Simulation summary

| Formula | Space group | Case | Method | Remark | Effective mass of electrons [m_e] |
|---|---|---|---|---|---|
| tetragonal CdPb4Se5 | I4/mmm, No. 139 | biaxially strained by +2% in the (110) plane | hybrid DFT (HSE06) | - | 0.23 |
| tetragonal Cs2InH5 | P4/mmm, No. 123 | +2% [110] uniaxial strain | TASK | - | 0.47 |
| tetragonal ordered Mg0.5Cd0.5Te | P-4m2, No. 115 | - | DFT (r2SCAN) | - | 0.15 |
| Y2O2Te | I4/mmm | - | DFT (LDA) | - | 1.94 |
| monoclinic ZrTi2SeS5 | Cm, No. 8 | - | r2SCAN+rVV10 | doubtful | 0.63 |
| C5H5Cl3Hf | P21/m | at 1.5 GPa | rVV10 | - | 1.71 |
| orthorhombic PbZn3SSe3 | Pmm2, No. 25 | +0.5% [010] uniaxial strain | GLLB-SC | - | 0.30 |
| Mg2CdZnS4 | Cm | - | rSCAN | - | 0.22 |
| tetragonal Zn2HgS2Te | I-4m2, No. 119 | under an applied pressure of 6 GPa | hybrid DFT (HSE06) | - | 0.15 |
| SO3 | P21/c | - | DFT (LDA) | - | 0.77 |
| monoclinic GeTiO4 | C2, No. 5 | keeping the GeSiO4 lattice | DFT (r2SCAN) | - | 1.79 |
| rhombohedral Ba3Sc4O9 | R3, No. 146 | keeping the Sr3Sc4O9 lattice | DFT-PBEsol | doubtful | 0.69 |
| rhombohedral InGaAl5P7 | R3m, No. 160 | biaxially strained by +1% in the (0001) plane | DFT (r2SCAN) | - | 0.34 |
| rhombohedral barium hexafluoronickelate(IV) | R-3m, No. 166 | biaxially strained by +4.5% in the (0001) plane, cell otherwise fixed | hybrid DFT (HSE06) | doubtful | 2.38 |
| monoclinic silicon(IV) fluoride | C2/c, No. 15 | - | DFT (r2SCAN) | - | 0.65 |
| Mg2TeSO8 | P-4m2 | - | DFT (r2SCAN) | - | 1.03 |
| cubic ZrOs2Sn | Fm-3m, No. 225 | - | MS-B86bl | doubtful | 0.57 |
| Zn2In2S2Se3 | P-3m1 | - | rev-vdW-DF2 | doubtful: the gap is so narrow that the bands may be inverted | 0.08 |
| triclinic C18H4I4N4S4 | P-1, No. 2 | under an applied pressure of 6 GPa | DFT (LDA) | doubtful | 0.67 |
| monoclinic bismuth orthotantalate | P2/c, No. 13 | keeping the InTaO4 lattice | hybrid DFT (HSE06) | - | 0.85 |
| MgCu2SiSe4 | Pmn21 | +3% biaxial strain in the (010) plane | DFT (r2SCAN) | - | 0.16 |
| triclinic C18H12N4 | P-1, No. 2 | - | PBEsol+D3(BJ) | - | 1.64 |
| rhombohedral Na2PdBr6 | R-3, No. 148 | - | r2SCAN-L | - | 1.69 |
| triclinic C22H15Br2O6P | P1, No. 1 | - | r2SCAN+D3(BJ) | doubtful | 4.88 |